{"compound": "N on Si's site near the interface of pseudomorphic Si0.75Ge0.25 on Si(001)", "system": "Si side of interface 1, d = 7.2 Å", "method": "r2SCAN meta-GGA", "remark": "one site in one model; one charge is only metastable; the same calculation in HSE06 missed its lab check", "transition level above valence band of Si0.75Ge0.25 (+1/0) [eV]": -0.08}